{"formula": "zincite (zinc(II) oxide)", "case": "interstitial Cu atom (Cu_i), charge state +1", "xc": "DFT (r2SCAN)", "2nd shortest Cu-Zn interatomic distance around Cu [angstrom]": 2.40, "Cu–Zn stretching force constant for the 2nd nearest Zn atom [eV/Å²]": 4.3}